## KHS (potassium sulfhydrate) [Cmcm], substitutional As impurity at the S site, 1 in 8
r²SCAN results
net μ<sub>spin</sub> per cell: 1 Bohr magnetons
largest local spin magnetic moment μ<sub>spin</sub>: 0.379 Bohr magnetons